Simulation summary

1. orthorhombic HgCd$_2$Te$_3$(110) surface (Cmc2$_1$): r²SCAN VBM depth below vacuum 5.47 eV
2. monoclinic La$_2$Be$_2$O$_5$(112) surface (C2/c): r²SCAN VBM depth below vacuum 5.63 eV
3. orthorhombic K$_2$CrO$_4$(001) surface (Pnma), nonmagnetic calculation: r²SCAN VBM depth below vacuum 5.63 eV
4. monoclinic RaCaCrF$_7$(12-1) surface (P2$_1$/c), nonmagnetic calculation: r2SCAN+U VBM depth below vacuum 6.43 eV
5. ScAsS3 (P21/m), (001) surface: r2SCAN+D4 VBM depth below vacuum 6.23 eV
6. orthorhombic CrSeBr(001) surface (Pmmn): r2SCAN+rVV10 VBM depth below vacuum 6.27 eV
7. SiAsSe (Pnna), (001) surface: r2SCAN+rVV10 VBM depth below vacuum 5.90 eV
8. cubic Tl$_2$SeCl$_6$(111) surface (Fm-3m): r²SCAN VBM depth below vacuum 7.12 eV
9. pyrite-type SnN$_2$(100) surface: r²SCAN VBM depth below vacuum 4.24 eV
10. SrZrTeO6 (P312), (0001) surface: r²SCAN VBM depth below vacuum 5.23 eV
11. orthorhombic Rb$_2$PdP$_2$(010) surface (Cmcm): r²SCAN VBM depth below vacuum 1.60 eV
12. monoclinic RbTaO$_3$(001) surface (C2/m): r²SCAN VBM depth below vacuum 4.48 eV
13. Al2(CN2)3 (R-3c), (01-12) surface: r²SCAN VBM depth below vacuum 6.83 eV
14. Ag2SiO3 (P212121), (011) surface: r²SCAN VBM depth below vacuum 5.50 eV
15. RuMo2Se4 (P-1), (001) surface: r²SCAN VBM depth below vacuum 5.40 eV
16. chalcopyrite ZnGeP$_2$(110) surface (I-42d): r2SCAN+rVV10 VBM depth below vacuum 5.56 eV
17. orthorhombic La$_2$ZnO$_4$(100) surface (Cmce): r²SCAN VBM depth below vacuum 4.85 eV
18. titanite-type CaAlSiO$_4$F(100) surface: r²SCAN VBM depth below vacuum 6.83 eV
19. cubic Dy$_3$Cu$_3$Sb$_4$(110) surface (I-43d): r²SCAN (remark: 4f levels left out) VBM depth below vacuum 3.49 eV
20. Cu3Mg2SbO6 (R-3c), (11-20) surface: r²SCAN VBM depth below vacuum 4.97 eV
21. La6UO12 (R-3), (0001) surface: r²SCAN VBM depth below vacuum 5.46 eV
22. alphaII-VO(PO$_4$), (001) facet: r²SCAN VBM depth below vacuum 8.80 eV
23. Mg2In2Se5 (P-3m1), (0001) surface: r2SCAN+rVV10 VBM depth below vacuum 5.51 eV
24. orthorhombic Ni$_3$(AsO$_4$)$_2$(131) surface: r2SCAN+U VBM depth below vacuum 6.93 eV
25. Y2MnFeO6 (P21/c), (010) surface: r²SCAN VBM depth below vacuum 4.74 eV
26. SnGeO3 (R-3), (0001) surface: r2SCAN+rVV10 VBM depth below vacuum 5.35 eV
27. monoclinic KLiZnO$_2$(001) surface (C2/m): r2SCAN+rVV10 VBM depth below vacuum 3.11 eV
28. carlfriesite (CaTe$_3$O$_8$), (100) facet: r²SCAN VBM depth below vacuum 6.28 eV
29. rhombohedral YScAl$_2$C$_2$O$_2$(01-12) surface (R-3m): r²SCAN VBM depth below vacuum 3.62 eV
30. orthorhombic Rb$_2$MgTe$_2$(010) surface (Ibam): r2SCAN+rVV10 VBM depth below vacuum 3.93 eV
31. γ-S3O9 (Pna21), (100) surface: r2SCAN+rVV10 VBM depth below vacuum 9.42 eV
32. orthorhombic BaSrTa$_2$O$_7$(001) surface (Immm): r²SCAN VBM depth below vacuum 4.49 eV